Calculated properties

At the DFT-PBEsol level, orthorhombic Sn₃PbO₈ (tin lead oxide) in Immm shows a mean separation ⟨d⟩ between tin and its 6 closest neighbors of 2.078 angstrom.